Compound, Symmetry, Theory, Result
InSbSnS, R3m, PBEsol, isotropic shear modulus μ (Hill approximation) 15.08 GPa; Young's modulus (Voigt–Reuss–Hill average) 39.59 GPa; second-order elastic constant C11 76.11 GPa; second-order elastic constant C12 48.70 GPa; second-order elastic constant C13 13.73 GPa; second-order elastic constant C33 42.57 GPa
Ga2 In1 Sb3, Cmc2₁, MACE-MPA-0 (machine-learned potential), isotropic shear modulus μ (Hill approximation) 23.74 GPa; Young's modulus (Voigt–Reuss–Hill average) 60.83 GPa; Voigt-Reuss-Hill Poisson ratio ν_VRH 0.281; empirical Vickers hardness estimate 3.585 GPa; vL (polycrystal) 3.797 km s⁻¹; isotropic aggregate VS 2.095 km s⁻¹
As2 Ga5 Sb1 Se3, Pmm2, PBEsol, isotropic shear modulus μ (Hill approximation) 24.02 GPa; Young's modulus (Voigt–Reuss–Hill average) 61.01 GPa; largest normal-mode wavenumber at the simulation cell's Brillouin-zone center 269.9 cm-1; Ga₅As₃Se₃–Ga₅Sb₃Se₃ mixing energy (Pmm2 endmembers as reference) 8.276 meV per atom; Voigt-Reuss-Hill Poisson ratio ν_VRH 0.270; vL (polycrystal) 3.825 km s⁻¹
ordered MgTe₀.₅S₀.₅, Cmmm, HSE06, isotropic shear modulus μ (Hill approximation) 12.69 GPa; Young's modulus (Voigt–Reuss–Hill average) 34.61 GPa; Voigt-Reuss-Hill Poisson ratio ν_VRH 0.363; vL (polycrystal) 4.446 km s⁻¹
Cu4 P8 Si1 Sn3, C2, PET-MAD-S 1.6 (machine-learned potential), isotropic shear modulus μ (Hill approximation) 22.08 GPa; Young's modulus (Voigt–Reuss–Hill average) 60.59 GPa; largest normal-mode wavenumber at the simulation cell's Brillouin-zone center 413.6 cm-1; Voigt-Reuss-Hill Poisson ratio ν_VRH 0.372; vL (polycrystal) 4.869 km s⁻¹; isotropic aggregate VS 2.200 km s⁻¹
As2 Rb3, C2/c, MACE-MPA-0 (machine-learned potential), isotropic shear modulus μ (Hill approximation) 7.43 GPa; Young's modulus (Voigt–Reuss–Hill average) 18.97 GPa; Voigt-Reuss-Hill Poisson ratio ν_VRH 0.277; vL (polycrystal) 2.634 km s⁻¹; isotropic aggregate VS 1.464 km s⁻¹; θD from the mean sound velocity 143.2 K
CsRbCa2Bi2, P4mm, PBEsol, isotropic shear modulus μ (Hill approximation) 8.67 GPa; Young's modulus (Voigt–Reuss–Hill average) 22.24 GPa; second-order elastic constant C11 34.77 GPa; second-order elastic constant C12 5.29 GPa; second-order elastic constant C13 11.87 GPa; second-order elastic constant C33 26.34 GPa
Pb2 S2 Sn1 Te1, P3̄m1, PET-OMat-S (machine-learned potential), isotropic shear modulus μ (Hill approximation) 23.40 GPa; Young's modulus (Voigt–Reuss–Hill average) 60.17 GPa; second-order elastic constant C11 76.82 GPa; second-order elastic constant C12 28.44 GPa; second-order elastic constant C13 36.97 GPa; second-order elastic constant C33 63.41 GPa